First-principles data

1. Sc2W7 [I4/mmm, tetragonal]: r2SCAN meta-GGA density 14.48 g/cm³, energy above competing phases 69 meV/atom, cohesive energy 7.02 eV/atom, states at Fermi level 0.38 per eV per atom
2. CuMgF6 [P-1, triclinic]: r²SCAN+rVV10 calculated band gap 0.4 eV